HISS predicts that V_O in a-InGaZnO4 (cooling rate 270 K/ps) (168-atom supercell, sample 1) (remark: a learned potential made the glass; not checked against measurements; corrected for the glass's own relaxation) has a (+2/0) charge transition level below the conduction band minimum, between the most stable site of each charge state of 0.07 eV.

r2SCAN+rVV10//rev-vdW-DF2 gives Mo(cyclo[C(CHCH3)CHCHCHCHCH])(PhEt) adsorbed on Mo(321) (PhEt: ethylbenzene) (remark: the same calculation in rev-vdW-DF2 missed its lab check; close to its periodic image, so may depend on the cell's size) a formation energy E_f with respect to solid molybdenum and gaseous CH4 and H2 of 12.06 eV.

DFT-HSE06 gives substitutional P on the N site (PN) in wurtzite AlN (charge +3, spin 1/2, about C1 symmetry, nucleus: Al with 4 N at 1.87 to 2.01 Å, 3.06 Å from the atom with the most spin) (remark: a lower, rearranged state exists; the isotropic part lacks core polarization) an isotropic ²⁷Al HFCC of 12.3 MHz and a ²⁷Al anisotropic hyperfine constant b (A∥ = a + 2b) of 1.75 MHz.

RPBE//r2SCAN+rVV10 gives Cl/Cu(110) with 2.8 Cl atoms nm⁻² adsorbed on the originally clean surface (in-plane supercell area: 0.72 nm2) (remark: r2SCAN+rVV10 missed its lab check on level shifts) a Φ of 5.12 eV and a modification-induced work function change, ΔΦ of 0.83 eV.